Compound; Space group; System; Method; Theoretical smallest direct gap [eV]
ordered Sn0.75Si0.25O2; No. 65; P = 5 GPa; DFT (LDA); 1.228